First-principles data

RuNiSrGe$_2$ (space group I-4m2) (+3% (001) biaxial strain) was studied in r2SCAN+rVV10, where its electronic density of states near the Fermi level (within about 0.2 eV) equals 0.492 states/eV per atom, its strain energy E$_s$ equals 18.00 meV per atom and its mean in-plane stress σ$_∥$ (positive = tensile) equals 4.737 GPa.

Within DFT-r2SCAN, AgSbO$_2$ (space group C2/c) is found to have a mean atomic volume of 16.7 Å³/atom.

Within DFT-PBEsol, MAX-phase AlTi$_2$N (+0.5% (0001) biaxial strain) is found to have a lowest optical phonon frequency at Γ (imaginary shown as negative) of 105.9 cm-1.

Within DFT-r2SCAN, PtCo$_3$GeSi$_3$ (space group R3) is found to have a ΔE$_f$ of -0.29 eV per atom.

Within DFT-r2SCAN, Ga$_2$In$_2$AsP$_2$Sb (space group P2) is found to have a mean atomic volume of 25.7 Å³/atom.

Bi$_2$Li$_5$Rb (space group P3m1) was studied in DFT-PBEsol, where its C$_{44}$ equals 4.11 GPa and its isotropic Poisson ratio (VRH) equals 0.254.

B$_2$PSb (space group R3m) was studied in SevenNet-l3i5+D3(BJ) (machine-learned potential), where its mean atomic volume equals 14.3 Å³/atom.

Within DFT-HSE06, 9R-RuBaO$_3$ (space group R-3m) (+1.6% strain along [0001], no Poisson relaxation) is found to have a calculated E$_{gap}$ of 0.00 eV.